Relaxed structures from a DFT study of these cases:
- an O vacancy with added H near the interface of amorphous Al2O3 on β-Ga2O3(-201)
- an O vacancy near the interface of amorphous Al2O3 on β-Ga2O3(-201)

They can include metastable forms and reference structures, such as a clean host or a free molecule. Learned potentials proposed many of the starting structures, and made any amorphous part.

A periodic cell (Al48Ga60HO161, charge +3), relaxed in r2SCAN:
270
Lattice="10.5862 0 0 0.3246 10.5813 0 0 0 25.3893" pbc="T T T"
Al 0.447 9.955 0.032
Ga 3.673 6.673 0.233
Ga 5.971 8.704 0.154
Ga 7.801 0.17 0.418
Ga 9.869 2.254 0.366
Ga 1.674 4.24 0.493
O 3.364 4.876 0.82
O 5.445 6.959 0.777
O 7.606 9.098 1.043
O 0.967 2.672 1.101
O 0.395 5.538 1.071
O 8.396 6.162 1.146
O 4.767 9.98 1.106
O 9.576 0.479 1.171
O 6.191 4.053 1.19
O 6.655 1.464 1.275
O 3.874 1.933 1.263
O 2.605 7.719 1.278
O 10.482 8.507 1.292
O 1.841 10.447 1.313
O 8.771 3.402 1.367
Ga 6.444 5.899 2.023
Ga 4.335 3.781 2.094
Ga 2.076 1.611 2.246
Ga 1.036 7.204 2.236
Ga 8.691 8.034 2.182
Ga 3.21 9.293 2.167
Ga 5.068 0.808 2.435
Ga 7.264 2.913 2.504
Ga 9.373 4.963 2.454
Ga 10.841 10.125 2.629
O 4.931 5.325 3.135
O 7.119 7.367 3.15
O 2.752 3.231 3.162
O 3.317 0.39 3.304
O 5.506 2.531 3.348
O 9.895 6.726 3.251
O 7.676 4.645 3.36
O 2.063 6.051 3.429
O 4.283 8.204 3.421
O 1.489 8.841 3.4
O 0.628 1.083 3.497
O 9.264 9.451 3.457
O 6.454 10.267 3.521
O 8.328 1.778 3.606
O 10.507 3.943 3.556
Ga 3.777 6.511 3.95
Ga 5.988 8.54 4.006
Ga 7.8 0.108 4.147
Ga 10.013 2.277 4.146
Ga 1.645 4.377 4.059
Ga 9.767 6.875 5.116
Ga 3.21 0.508 5.154
Ga 5.398 2.634 5.198
Ga 7.58 4.759 5.203
Ga 1.394 8.947 5.235
O 4.902 0.954 5.744
O 9.275 5.209 5.745
O 7.087 3.081 5.775
O 0.853 7.28 5.753
O 3.071 9.43 5.769
O 4.243 3.827 5.94
O 1.498 4.483 5.933
O 6.426 5.948 5.946
O 3.674 6.602 5.867
O 8.622 8.042 5.949
O 5.872 8.7 5.901
O 7.701 0.252 5.997
O 2.081 1.701 5.972
O 9.886 2.387 6.002
O 10.811 10.155 5.987
Ga 2.697 3.242 6.944
Ga 4.869 5.37 6.913
Ga 1.91 6.227 6.944
Ga 7.066 7.476 6.935
Ga 4.112 8.336 6.933
Ga 0.518 1.125 6.964
Ga 8.126 2.014 7.008
Ga 10.305 4.136 6.979
Ga 9.245 9.578 6.958
Ga 6.272 10.463 6.965
O 9.335 0.763 8.008
O 6.575 1.418 8.023
O 0.941 2.89 7.992
O 8.757 3.551 8.035
O 3.128 5.002 7.962
O 0.364 5.647 8.018
O 5.293 7.103 7.974
O 2.542 7.767 7.966
O 7.477 9.208 7.989
O 4.739 9.869 7.992
O 1.538 0.076 8.241
O 3.722 2.202 8.236
O 5.89 4.324 8.236
O 8.075 6.427 8.238
O 10.259 8.534 8.237
Ga 3.255 0.495 8.716
Ga 1.384 8.958 8.73
Ga 5.427 2.629 8.754
Ga 7.592 4.746 8.775
Ga 9.781 6.846 8.753
Ga 9.221 0.875 9.845
Ga 0.824 3.001 9.826
Ga 3.031 5.097 9.798
Ga 5.216 7.203 9.819
Ga 7.386 9.319 9.831
O 0.314 1.344 10.459
O 2.502 3.458 10.462
O 4.683 5.56 10.484
O 6.878 7.664 10.476
O 9.049 9.792 10.47
O 3.15 0.606 10.606
O 5.337 2.733 10.645
O 10.25 4.188 10.641
O 1.867 6.296 10.562
O 4.045 8.395 10.599
O 1.258 9.075 10.62
O 6.234 10.517 10.63
O 8.084 2.07 10.671
O 7.496 4.864 10.672
O 9.675 6.974 10.656
Ga 0.301 5.739 11.541
Ga 2.479 7.834 11.53
Ga 1.371 0.238 11.607
Ga 6.524 1.473 11.618
Ga 3.58 2.323 11.594
Ga 8.692 3.634 11.649
Ga 4.663 9.942 11.575
Ga 5.769 4.474 11.658
Ga 7.92 6.6 11.714
Ga 10.106 8.707 11.679
O 2.887 9.583 12.642
O 4.78 1.117 12.694
O 2.035 1.771 12.654
O 4.235 3.821 12.698
O 6.337 6.014 12.742
O 0.81 7.408 12.692
O 8.574 8.136 12.736
O 10.732 10.235 12.694
O 6.972 3.272 12.756
O 9.106 5.386 12.791
O 5.652 8.889 12.845
O 7.53 0.442 12.911
O 9.727 2.602 12.883
O 1.314 4.74 12.864
O 3.43 6.792 12.929
Ga 9.247 0.903 13.342
Ga 0.864 3.007 13.298
Ga 3.092 5.007 13.341
Ga 5.158 7.234 13.41
Ga 7.348 9.323 13.367
Al 1.36 6.77 14.247
Al 2.765 9.761 14.388
Al 4.713 1.187 14.468
Al 6.905 3.351 14.525
Al 9.068 5.552 14.587
O 2.503 5.54 15.043
O 4.388 10.189 14.973
O 1.262 0.232 15.148
O 6.312 1.753 15.068
O 2.326 8.141 15.076
O 9.155 1.125 15.208
O 0.851 2.942 15.155
O 8.52 3.89 15.213
O 5.603 4.482 15.226
O 10.643 6.054 15.191
O 7.111 9.431 15.219
O 3.571 2.338 15.296
O 7.869 6.68 15.318
O 5.158 7.346 15.315
H 3.15 7.638 15.261
Al 1.935 1.721 15.944
Al 6.285 6.061 15.949
Al 7.304 0.535 16.118
Al 9.833 2.806 16.085
Al 4.263 3.707 16.208
Al 5.445 9.066 16.173
Al 10.608 10.535 16.232
Al 8.207 8.155 16.45
Al 1.342 5.275 16.502
O 9.061 9.718 16.645
O 5.661 0.075 17.097
O 0.136 1.508 17.132
O 10.595 4.188 17.196
O 2.887 4.393 17.234
O 3.921 9.105 17.338
O 7.837 1.811 17.375
O 6.736 5.205 17.427
O 6.621 8.039 17.351
O 2.649 1.155 17.529
O 1.378 6.884 17.454
O 1.091 9.643 17.458
O 9.122 7.056 17.645
Al 2.325 8.405 17.712
O 5.095 3.335 17.757
Al 4.117 0.208 17.968
Al 6.913 3.281 18.17
Al 1.109 0.62 18.341
Al 8.022 5.856 18.392
Al 10.589 7.315 18.641
Al 3.845 4.204 18.733
Al 10.196 4.089 18.912
O 8.43 4.169 18.863
Al 7.719 0.819 19.015
Al 6.645 8.333 19.132
O 6.552 2.037 19.443
O 2.339 8.127 19.517
O 7.639 9.712 19.549
O 10.614 5.737 19.569
O 4.325 0.532 19.71
O 4.207 5.644 19.652
O 7.463 6.829 19.737
O 0.481 2.887 19.834
O 4.997 8.443 19.759
O 10.344 8.581 19.845
O 9.207 0.745 19.857
O 1.203 0.221 19.975
O 3.415 3.043 19.985
Al 3.725 7.261 20.155
Al 5.079 2.163 20.414
Al 9.083 9.65 20.849
Al 1.902 3.139 20.868
Al 1.254 9.149 20.859
Al 4.409 9.8 20.855
Al 10.554 1.306 20.954
O 5.727 3.79 21.052
Al 0.284 5.859 21.332
Al 5 5.359 21.435
Al 7.962 6.54 21.434
O 1.625 4.714 21.698
O 9.204 5.27 21.827
O 4.088 6.928 21.827
O 2.913 9.468 21.795
O 0.931 7.389 21.928
O 8.643 8.092 21.891
O 10.593 10.244 21.884
O 1.565 1.866 21.975
O 5.304 1.53 22.064
O 6.392 6.298 22.111
O 5.565 9.381 22.104
O 7.805 0.052 22.243
O 9.493 2.245 22.224
Al 6.164 0.139 22.781
O 4.252 4.482 22.849
Al 5.571 3.2 22.861
Al 8.875 3.76 22.924
Al 5.492 7.716 22.873
Al 9.229 0.692 23.232
Al 2.602 4.793 23.229
O 7.183 3.747 23.52
Al 3.106 9.458 23.6
Al 1.731 1.747 23.716
Al 0.989 7.426 23.696
Al 8.631 8.316 23.673
O 6.931 8.007 24
O 3.062 0.576 24.123
O 2.025 3.434 24.179
O 2.181 6.201 24.203
O 9.877 7.064 24.183
O 4.277 8.215 24.203
O 1.512 8.999 24.245
O 0.222 1.045 24.349
O 9.764 4.193 24.392
O 9.395 9.76 24.372
O 5.277 2.467 24.477
O 6.23 10.543 24.528
O 8.255 1.69 24.659
Al 4.5 1.004 25.181
Al 6.844 2.923 25.201
Al 9.596 5.698 25.282

A periodic cell (Al48Ga60HO161, charge +3), relaxed in r2SCAN:
270
Lattice="10.5862 0 0 0.3246 10.5813 0 0 0 25.3893" pbc="T T T"
Al 0.407 9.959 0.039
Ga 3.636 6.68 0.23
Ga 5.926 8.707 0.152
Ga 7.773 0.174 0.439
Ga 9.835 2.264 0.379
Ga 1.636 4.243 0.489
O 3.33 4.88 0.801
O 5.406 6.966 0.777
O 7.574 9.092 1.028
O 0.936 2.674 1.101
O 0.355 5.539 1.07
O 4.723 9.977 1.113
O 9.544 0.485 1.177
O 6.159 4.052 1.184
O 8.352 6.162 1.16
O 6.617 1.464 1.274
O 3.838 1.936 1.263
O 2.566 7.724 1.271
O 10.45 8.511 1.291
O 1.806 10.45 1.312
O 8.75 3.414 1.382
Ga 6.415 5.907 2.021
Ga 4.302 3.788 2.09
Ga 1.005 7.205 2.237
Ga 8.658 8.038 2.186
Ga 3.176 9.293 2.173
Ga 2.046 1.616 2.25
Ga 5.036 0.811 2.438
Ga 7.234 2.92 2.503
Ga 9.345 4.968 2.47
Ga 10.815 10.127 2.635
O 4.902 5.33 3.125
O 7.088 7.373 3.148
O 2.725 3.239 3.154
O 3.289 0.396 3.307
O 5.479 2.534 3.348
O 9.871 6.731 3.254
O 7.647 4.648 3.367
O 2.04 6.053 3.425
O 4.255 8.206 3.421
O 1.465 8.843 3.399
O 9.234 9.457 3.449
O 0.6 1.088 3.495
O 6.429 10.268 3.514
O 8.302 1.782 3.601
O 10.487 3.947 3.561
Ga 3.753 6.513 3.955
Ga 5.96 8.545 4.011
Ga 7.773 0.112 4.147
Ga 9.986 2.282 4.147
Ga 1.624 4.381 4.065
Ga 9.761 6.874 5.124
Ga 3.201 0.509 5.16
Ga 5.389 2.634 5.201
Ga 7.57 4.759 5.212
Ga 1.389 8.946 5.238
O 4.896 0.951 5.741
O 9.269 5.206 5.745
O 7.079 3.079 5.777
O 0.85 7.278 5.752
O 3.067 9.428 5.769
O 4.238 3.83 5.942
O 1.493 4.486 5.936
O 6.418 5.953 5.948
O 3.666 6.603 5.87
O 8.614 8.045 5.942
O 5.862 8.701 5.903
O 7.694 0.252 5.994
O 2.073 1.709 5.964
O 9.877 2.39 6.002
O 10.806 10.157 5.98
Ga 2.692 3.244 6.948
Ga 4.865 5.372 6.919
Ga 7.064 7.478 6.938
Ga 4.108 8.337 6.939
Ga 0.514 1.13 6.959
Ga 8.124 2.014 7.01
Ga 10.302 4.139 6.987
Ga 1.907 6.229 6.952
Ga 9.241 9.578 6.954
Ga 6.269 10.463 6.968
O 9.339 0.763 8.001
O 6.577 1.415 8.017
O 0.941 2.893 7.995
O 8.755 3.553 8.035
O 3.129 5.004 7.967
O 0.364 5.649 8.019
O 5.291 7.103 7.981
O 2.539 7.77 7.969
O 7.477 9.208 7.985
O 4.737 9.867 7.996
O 1.544 0.082 8.226
O 3.728 2.198 8.225
O 5.894 4.33 8.239
O 8.084 6.427 8.23
O 10.26 8.531 8.224
Ga 3.258 0.497 8.722
Ga 5.433 2.629 8.745
Ga 1.379 8.969 8.719
Ga 7.597 4.752 8.78
Ga 9.786 6.848 8.767
Ga 9.245 0.87 9.84
Ga 0.845 2.999 9.835
Ga 3.047 5.088 9.807
Ga 5.234 7.192 9.83
Ga 7.402 9.315 9.83
O 2.532 3.439 10.449
O 0.337 1.336 10.451
O 4.692 5.558 10.501
O 6.899 7.656 10.462
O 9.069 9.787 10.454
O 3.167 0.591 10.609
O 5.37 2.719 10.626
O 1.889 6.281 10.588
O 4.064 8.361 10.645
O 1.272 9.088 10.605
O 6.246 10.502 10.632
O 8.113 2.067 10.662
O 10.281 4.19 10.651
O 7.528 4.872 10.677
O 9.697 6.973 10.658
Ga 2.466 7.845 11.511
Ga 1.388 0.242 11.619
Ga 6.547 1.467 11.607
Ga 3.61 2.306 11.586
Ga 8.726 3.624 11.647
Ga 0.317 5.735 11.585
Ga 4.682 9.934 11.6
Ga 5.81 4.469 11.651
Ga 7.933 6.607 11.727
Ga 10.115 8.707 11.677
O 4.809 1.115 12.693
O 2.06 1.771 12.655
O 7.027 3.277 12.737
O 4.299 3.792 12.659
O 6.317 6.036 12.722
O 0.822 7.433 12.673
O 8.58 8.144 12.719
O 2.904 9.575 12.651
O 10.751 10.234 12.693
O 9.176 5.405 12.794
O 7.556 0.43 12.882
O 9.771 2.595 12.878
O 1.387 4.707 12.878
O 5.654 8.862 12.858
O 3.307 6.788 13.112
Ga 9.261 0.904 13.324
Ga 0.897 2.992 13.348
Ga 3.15 4.918 13.365
Ga 7.355 9.32 13.37
Ga 5.127 7.222 13.463
Al 1.589 6.919 14.188
Al 2.816 9.781 14.402
Al 4.757 1.228 14.479
Al 6.967 3.367 14.514
Al 9.257 5.541 14.595
O 6.38 1.756 15.039
O 4.458 10.21 14.966
O 0.357 5.952 15.083
O 2.244 8.256 15.146
O 1.337 0.306 15.155
O 9.194 1.112 15.199
O 0.87 2.985 15.215
O 8.602 3.895 15.172
O 5.723 4.519 15.175
O 2.928 5.151 15.192
O 7.198 9.476 15.215
O 3.62 2.373 15.294
O 8.097 6.705 15.347
O 5.356 7.345 15.313
Al 6.471 6.044 15.881
Al 2.014 1.785 15.981
Al 7.362 0.563 16.094
Al 9.811 2.781 16.142
Al 4.125 3.947 16.072
Al 5.555 9.052 16.136
Al 10.665 10.554 16.192
Al 1.38 5.11 16.447
Al 8.364 8.154 16.538
O 9.117 9.773 16.722
Al 2.377 8.328 16.945
O 5.745 0.072 17.125
O 0.187 1.466 17.169
O 10.5 4.191 17.199
O 7.887 1.902 17.341
O 2.665 4.145 17.346
O 1.583 6.763 17.341
O 3.982 9.061 17.255
O 6.939 5.242 17.377
O 6.742 8.063 17.365
O 1.128 9.54 17.392
O 2.715 1.084 17.521
O 5.073 3.576 17.644
O 9.355 7.098 17.701
Al 4.17 0.139 17.944
Al 6.893 3.418 18.113
Al 1.211 0.508 18.288
Al 8.181 5.921 18.405
Al 3.769 4.154 18.71
Al 0.411 7.27 18.667
Al 10.184 4.082 18.927
Al 7.61 0.858 18.959
O 8.431 4.213 18.965
Al 6.579 8.326 19.131
H 10.142 9.373 19.055
O 6.44 2.102 19.318
O 4.094 5.605 19.646
O 10.676 5.725 19.585
O 1.995 7.909 19.636
O 7.505 9.755 19.607
O 4.31 0.489 19.695
O 7.477 6.866 19.718
O 4.868 8.399 19.706
O 10.204 8.684 19.74
O 1.086 0.165 19.936
O 9.068 0.738 19.881
O 0.432 2.874 19.867
O 3.386 2.994 19.99
Al 3.552 7.221 20.106
Al 5.035 2.164 20.396
Al 4.366 9.76 20.829
Al 10.476 1.315 20.922
Al 1.871 3.117 20.873
Al 1.203 9.146 20.924
Al 8.877 9.758 20.959
O 5.682 3.791 21.055
Al 4.933 5.367 21.395
Al 0.255 5.831 21.353
Al 7.919 6.565 21.421
O 1.595 4.697 21.714
O 9.161 5.294 21.831
O 4.014 6.936 21.787
O 2.858 9.467 21.782
O 0.77 7.422 21.941
O 8.572 8.138 21.898
O 10.501 10.252 21.876
O 5.244 1.539 22.05
O 1.516 1.829 21.963
O 6.334 6.314 22.064
O 5.517 9.37 22.084
O 9.442 2.255 22.226
O 7.716 0.113 22.307
Al 6.061 0.152 22.798
Al 5.523 3.216 22.848
Al 8.824 3.775 22.919
O 4.219 4.509 22.852
Al 5.424 7.702 22.85
Al 2.568 4.793 23.238
Al 9.181 0.726 23.264
O 7.136 3.752 23.521
Al 3.054 9.449 23.597
Al 1.685 1.742 23.705
Al 0.905 7.428 23.711
Al 8.566 8.319 23.698
O 6.863 7.999 23.991
O 3.011 0.566 24.119
O 1.992 3.425 24.176
O 2.105 6.202 24.19
O 9.8 7.067 24.207
O 4.215 8.197 24.189
O 1.454 9.003 24.233
O 0.176 1.051 24.352
O 9.719 4.195 24.388
O 9.346 9.768 24.375
O 5.23 2.458 24.462
O 6.149 10.532 24.533
O 8.216 1.7 24.675
Al 4.441 1.004 25.184
Al 6.791 2.92 25.192
Al 9.543 5.688 25.295

A periodic cell (Al48Ga60HO161, charge +1), relaxed in r2SCAN:
270
Lattice="10.5862 0 0 0.3246 10.5813 0 0 0 25.3893" pbc="T T T"
Al 0.452 9.911 0.04
Ga 5.954 8.674 0.126
Ga 3.667 6.645 0.231
Ga 7.816 0.132 0.443
Ga 9.864 2.24 0.359
Ga 1.674 4.216 0.447
O 3.368 4.835 0.797
O 5.437 6.932 0.775
O 7.594 9.058 1.027
O 0.976 2.646 1.069
O 0.387 5.497 1.067
O 4.745 9.943 1.095
O 9.581 0.457 1.175
O 3.867 1.897 1.234
O 6.188 4.009 1.159
O 8.377 6.122 1.161
O 6.64 1.43 1.253
O 2.593 7.684 1.278
O 10.479 8.479 1.306
O 1.836 10.416 1.311
O 8.791 3.379 1.394
Ga 6.444 5.875 2.023
Ga 4.329 3.752 2.086
Ga 2.067 1.589 2.235
Ga 8.68 8.011 2.19
Ga 3.201 9.263 2.172
Ga 1.029 7.176 2.254
Ga 5.052 0.783 2.422
Ga 7.257 2.891 2.489
Ga 9.369 4.938 2.483
Ga 10.834 10.101 2.638
O 2.748 3.205 3.149
O 4.923 5.302 3.118
O 7.109 7.351 3.151
O 3.306 0.374 3.298
O 5.493 2.514 3.333
O 9.887 6.707 3.259
O 7.656 4.628 3.358
O 2.068 6.018 3.422
O 4.281 8.175 3.411
O 1.482 8.822 3.409
O 9.246 9.439 3.448
O 0.618 1.069 3.483
O 6.45 10.243 3.497
O 8.321 1.752 3.588
O 10.515 3.913 3.558
Ga 3.776 6.486 3.964
Ga 5.978 8.525 4.019
Ga 1.65 4.348 4.073
Ga 7.784 0.092 4.16
Ga 10 2.254 4.155
Ga 9.752 6.877 5.137
Ga 3.191 0.516 5.161
Ga 5.375 2.642 5.198
Ga 7.556 4.764 5.213
Ga 1.381 8.948 5.255
O 4.896 0.95 5.713
O 7.075 3.073 5.746
O 9.265 5.199 5.721
O 0.851 7.27 5.738
O 3.069 9.424 5.749
O 4.22 3.84 5.936
O 1.49 4.482 5.934
O 6.405 5.961 5.942
O 3.664 6.601 5.867
O 8.606 8.054 5.946
O 5.862 8.706 5.899
O 7.685 0.255 5.997
O 2.059 1.714 5.96
O 9.868 2.385 5.999
O 10.791 10.164 5.977
Ga 4.851 5.379 6.945
Ga 4.1 8.348 6.945
Ga 0.503 1.131 6.987
Ga 8.105 2.024 7.017
Ga 2.678 3.249 6.975
Ga 10.288 4.14 6.988
Ga 1.899 6.229 6.96
Ga 7.053 7.486 6.96
Ga 9.234 9.585 6.988
Ga 6.255 10.479 6.977
O 9.319 0.773 8.005
O 6.546 1.441 8.006
O 0.919 2.898 7.993
O 8.731 3.57 8.014
O 3.107 5.02 7.987
O 0.35 5.656 8.006
O 5.28 7.123 7.977
O 2.529 7.776 7.959
O 7.463 9.226 7.991
O 4.717 9.887 7.982
O 1.543 0.062 8.217
O 3.723 2.188 8.206
O 5.893 4.319 8.208
O 8.086 6.423 8.214
O 10.274 8.522 8.22
Ga 3.241 0.504 8.762
Ga 5.404 2.645 8.786
Ga 7.576 4.761 8.801
Ga 9.78 6.847 8.793
Ga 1.386 8.958 8.775
Ga 0.793 3.049 9.85
Ga 5.175 7.258 9.844
Ga 9.208 0.909 9.861
Ga 2.983 5.156 9.857
Ga 7.362 9.361 9.853
O 0.315 1.364 10.415
O 2.493 3.473 10.409
O 4.676 5.591 10.436
O 6.865 7.687 10.43
O 9.049 9.81 10.427
O 3.129 0.638 10.625
O 8.047 2.113 10.624
O 10.223 4.243 10.633
O 4.012 8.443 10.625
O 1.266 9.1 10.635
O 6.2 10.569 10.609
O 5.3 2.772 10.65
O 7.473 4.896 10.67
O 1.833 6.346 10.664
O 9.669 6.995 10.659
Ga 1.368 0.28 11.623
Ga 6.495 1.526 11.631
Ga 8.671 3.658 11.645
Ga 4.654 9.983 11.619
Ga 3.541 2.412 11.653
Ga 5.704 4.533 11.701
Ga 0.263 5.779 11.683
Ga 7.896 6.634 11.706
Ga 2.456 7.879 11.67
Ga 10.099 8.738 11.668
O 10.726 10.292 12.642
O 4.747 1.166 12.698
O 2.001 1.803 12.651
O 6.934 3.297 12.725
O 4.134 3.958 12.665
O 6.333 6.067 12.716
O 8.54 8.173 12.678
O 2.883 9.615 12.684
O 9.707 2.586 12.84
O 9.122 5.423 12.768
O 0.69 7.552 12.786
O 5.691 8.923 12.849
O 7.529 0.458 12.851
O 1.299 4.694 12.855
O 3.469 6.861 12.959
Ga 9.233 0.9 13.355
Ga 0.824 3.01 13.354
Ga 2.972 5.162 13.44
Ga 7.38 9.357 13.412
Ga 5.17 7.277 13.464
Al 4.694 1.199 14.488
Al 6.896 3.38 14.513
Al 2.801 9.71 14.453
Al 9.15 5.516 14.584
Al 0.484 7.734 14.622
O 4.463 10.152 14.949
O 6.312 1.756 14.992
O 8.549 3.889 15.063
O 0.194 6.009 15.112
O 1.33 0.209 15.246
O 9.118 0.991 15.206
O 0.75 2.897 15.191
O 5.673 4.521 15.202
O 2.156 8.225 15.19
O 3.553 2.307 15.311
O 2.897 5.045 15.254
O 8.01 6.679 15.329
O 5.334 7.38 15.325
O 7.296 9.493 15.269
Al 1.909 1.73 15.946
Al 6.425 6.057 15.909
Al 7.317 0.684 16.116
Al 4.078 3.888 16.071
Al 9.637 2.749 16.163
Al 5.564 9.068 16.167
Al 10.52 10.396 16.255
Al 1.377 5.163 16.394
Al 8.437 8.28 16.439
O 7.974 2.266 17.049
Al 2.369 8.258 16.974
O 5.641 0.134 17.07
O 10.488 4.191 17.131
O 0.109 1.428 17.163
O 3.916 9.095 17.267
O 8.746 10.211 17.252
O 2.64 4.139 17.409
O 6.908 5.239 17.399
O 1.539 6.733 17.363
O 6.747 8.089 17.351
O 0.938 9.297 17.527
O 2.644 1.22 17.574
O 5.092 3.493 17.652
O 9.305 7.162 17.707
Al 4.07 0.178 17.909
Al 6.966 3.39 18.069
Al 8.18 5.933 18.364
H 0.984 9.717 18.425
Al 1.176 1.351 18.562
Al 3.806 4.096 18.7
Al 0.322 7.378 18.666
Al 7.788 0.527 18.839
Al 10.236 4.141 18.846
O 8.49 4.243 18.969
Al 6.61 8.26 19.12
O 6.626 1.905 19.162
O 0.655 2.81 19.61
O 10.727 5.716 19.564
O 2.094 7.888 19.618
O 4.346 0.44 19.664
O 4.155 5.535 19.652
O 7.461 6.789 19.728
O 4.905 8.322 19.701
O 7.538 9.616 19.714
O 1.093 0.162 19.807
O 9.118 0.69 19.932
O 10.292 8.553 19.913
O 3.473 2.915 19.99
Al 3.6 7.152 20.104
Al 5.226 2.049 20.28
Al 4.397 9.696 20.783
Al 1.968 3.082 20.86
Al 1.218 9.026 20.867
Al 9.03 9.558 20.879
Al 10.493 1.151 20.986
O 5.805 3.701 20.964
Al 5.01 5.274 21.334
Al 0.292 5.822 21.317
Al 7.956 6.468 21.404
O 1.612 4.633 21.678
O 2.883 9.433 21.744
O 9.22 5.212 21.827
O 4.063 6.839 21.791
O 1.515 1.792 21.914
O 8.634 7.999 21.93
O 10.605 10.172 21.924
O 5.395 1.452 21.971
O 0.897 7.321 22
O 6.379 6.213 22.083
O 5.523 9.295 22.073
O 9.494 2.181 22.227
O 8.136 10.518 22.324
Al 6.145 0.04 22.749
O 4.246 4.364 22.732
Al 5.593 3.11 22.767
Al 5.458 7.624 22.831
Al 8.874 3.709 22.902
Al 2.625 4.747 23.185
Al 9.218 0.626 23.263
O 7.178 3.676 23.489
Al 3.085 9.395 23.549
Al 1.708 1.696 23.671
Al 0.96 7.357 23.747
Al 8.607 8.263 23.688
O 6.895 7.948 23.986
O 3.035 0.521 24.077
O 2.032 3.38 24.132
O 2.169 6.118 24.21
O 9.848 7.01 24.233
O 4.242 8.141 24.174
O 0.215 1.002 24.346
O 1.51 8.94 24.255
O 5.252 2.402 24.407
O 9.744 4.124 24.399
O 9.402 9.697 24.407
O 6.173 10.479 24.497
O 8.246 1.642 24.666
Al 4.467 0.953 25.146
Al 6.799 2.86 25.161
Al 9.568 5.629 25.302
